Calculated properties

Calculations on Sb₂STe₂ (C2/m) with PET-OMat-S (machine-learned potential) yield a volume of 32.8 Å³ per atom.